DFT results

formula & case & theory & remark & result \\
\hline
scission of surface-bound Rh(CH$_{2}$CHCH$_{2}$)(CO) into surface-bound Rh(CO) and CH$_{2}$CHCH$_{2}$ on Rh(100) & - & optB88-vdW//rev-vdW-DF2 & the same calculation in rev-vdW-DF2 missed its lab check & forward barrier E$_{a}$,fwd, referenced to the adsorbed reactant 0.19 eV \\
the reaction Al(CH3)3* → Al(CH3)2* + CH3* on Mo(110) precovered with 5.3 I per nm² & 1.12 nm² cell & r2SCAN+rVV10//rev-vdW-DF2 & the same calculation in rev-vdW-DF2 missed its lab check on clean surfaces' barriers; getting through the layer probably has a higher barrier; DFT didn't follow the whole path; the top lies below the separated reactants or products & forward barrier E$_{a}$,fwd, referenced to the adsorbed reactant -0.04 eV; transition-state energy relative to the gas-phase reactant -0.58 eV \\
conversion of the ring species cyclo[CH$_{2}$CH$_{2}$CH$_{2}$CH$_{2}$CH$_{2}$CH$_{2}$CH$_{2}$CH]* to cyclo[CH$_{2}$CH$_{2}$CH$_{2}$CH$_{2}$CH$_{2}$CH$_{2}$CHCH]* with release of H* onto Pt(111) & - & optB88-vdW//rev-vdW-DF2 & the same calculation in rev-vdW-DF2 missed its lab check & forward barrier E$_{a}$,fwd, referenced to the adsorbed reactant 0.66 eV \\
reaction Ir(MeCp)(cod)* → Ir(MeCp)* + cod* on Ir(211) & cod: 1,5-cyclooctadiene & rev-vdW-DF2 & this method missed its lab check; an adsorbate's ring lies on the surface, and has nearly left its metal; DFT didn't follow the whole path; an earlier saddle may be higher & forward barrier E$_{a}$,fwd, referenced to the adsorbed reactant 0.78 eV \\
elementary step SiH$_{3}$F* → SiH$_{3}$* + F* on the Si-terminated ZrSi$_{2}$(021) surface, axes c < a < b & - & RPBE//rev-vdW-DF2 & DFT didn't follow the whole path & forward barrier E$_{a}$,fwd, referenced to the adsorbed reactant 0.71 eV; transition-state energy relative to the gas-phase reactant 0.72 eV \\
reaction Sc(Me-amd)Cp2* → Sc(cyclo[CCHCHCHCH])(Me-amd)(Cp)* + H* on Al/Sc-terminated Al3Sc(111) precovered with 6.9 H per nm² & 2.03 nm² cell, Me-amd: N,N'-dimethylacetamidinate & optB88-vdW//rev-vdW-DF2 & the same calculation in rev-vdW-DF2 missed its lab check on clean surfaces' barriers; the surface itself rearranges; the search may have missed a lower arrangement of the layer & forward barrier E$_{a}$,fwd, referenced to the adsorbed reactant 1.22 eV; transition-state energy relative to the gas-phase reactant 0.12 eV \\
reaction Al(N(CH3)2)2(iPr-amd)* → Al(N(CH3)2)2* + iPr-amd* on Al/Cu-terminated η2-CuAl(001) (axes b < c < a) & iPr-amd: N,N'-diisopropylacetamidinate & optB88-vdW//rev-vdW-DF2 & the same calculation in rev-vdW-DF2 missed its lab check; DFT didn't follow the whole path & forward barrier E$_{a}$,fwd, referenced to the adsorbed reactant 1.23 eV; transition-state energy relative to the gas-phase reactant -1.52 eV \\
elementary step C$_{2}$H$_{5}$(ad) → CH$_{3}$(ad) + CH$_{2}$(ad) on HfSi(210) terminated by Si atoms (axis order b < c < a) & - & r2SCAN+rVV10//rev-vdW-DF2 & the same calculation in rev-vdW-DF2 missed its lab check & forward barrier E$_{a}$,fwd, referenced to the adsorbed reactant 1.36 eV \\
the reaction AlClF2* → AlF2* + Cl* on Al-terminated Ni2Al3(10-11) & - & optB88-vdW//rev-vdW-DF2 & the same calculation in rev-vdW-DF2 missed its lab check & forward barrier E$_{a}$,fwd, referenced to the adsorbed reactant 0.46 eV; transition-state energy relative to the gas-phase reactant -2.23 eV \\
the reaction SiH2Cl2* → SiH2Cl* + Cl* on Si-terminated TaSi2(10-12) precovered with 17.7 Ta per nm² & 1.53 nm² cell & r2SCAN+rVV10//rev-vdW-DF2 & the same calculation in rev-vdW-DF2 missed its lab check on clean surfaces' barriers; the surface itself rearranges; an adsorbed state may be short-lived; it may split as it lands; the layer has a lower arrangement that the search missed; further bonds break past the saddle & forward barrier E$_{a}$,fwd, referenced to the adsorbed reactant 0.03 eV \\
scission of surface-bound CHCHCCC into surface-bound C$_{2}$H$_{2}$ and CCC on the Co/Si termination of CoSi$_{2}$(110) & - & r2SCAN+rVV10//rev-vdW-DF2 & the same calculation in rev-vdW-DF2 missed its lab check; a much lower path may exist & forward barrier E$_{a}$,fwd, referenced to the adsorbed reactant 2.15 eV \\
reaction Ru(acac)2(CO)$_{2}$* → Ru(acac)2(CO)* + CO* on Ru(0001) predosed with 15.7 Zn per nm² & 1.59 nm² cell, acac: acetylacetonate & r2SCAN+rVV10//rev-vdW-DF2 & the same calculation in rev-vdW-DF2 missed its lab check on clean surfaces' barriers & forward barrier E$_{a}$,fwd, referenced to the adsorbed reactant 1.48 eV; transition-state energy relative to the gas-phase reactant 0.81 eV \\
reaction NiCp(NO)* → Ni(cyclo[CCHCHCHCH])(NO)* + H* on Ni/Si-terminated NiSi(111) precovered with 1.9 (Cp) per nm² & 1.54 nm² cell & optB88-vdW//rev-vdW-DF2 & the same calculation in rev-vdW-DF2 missed its lab check on clean surfaces' barriers & forward barrier E$_{a}$,fwd, referenced to the adsorbed reactant 1.47 eV; transition-state energy relative to the gas-phase reactant -1.31 eV \\
bond scission of adsorbed Ni(CO)$_{2}$ that gives Ni(CO)* and CO* on the Al-terminated (100) surface of NiAl & - & r2SCAN+rVV10//rev-vdW-DF2 & the same calculation in rev-vdW-DF2 missed its lab check & forward barrier E$_{a}$,fwd, referenced to the adsorbed reactant 0.92 eV \\
the reaction SiH2Cl2* → SiH2Cl* + Cl* on Si-terminated tetragonal WSi2(112) precovered with 12.9 O per nm² & 1.24 nm² cell & optB88-vdW//rev-vdW-DF2 & the same calculation in rev-vdW-DF2 missed its lab check on clean surfaces' barriers; the surface itself rearranges; the barrier may be too high, as the path starts above the reactants' lowest state; the layer rearranges into a higher form than its reference, and a lower one may exist; may include a further rebuilding of the surface & forward barrier E$_{a}$,fwd, referenced to the adsorbed reactant 2.71 eV; reverse activation barrier from the separately adsorbed products 3.13 eV \\
the reaction Hf(CH2)(CH3)* → Hf(CH3)* + CH2* on Hf/N-terminated HfN(100) & - & r2SCAN+rVV10//rev-vdW-DF2 & the same calculation in rev-vdW-DF2 missed its lab check & forward barrier E$_{a}$,fwd, referenced to the adsorbed reactant 1.67 eV \\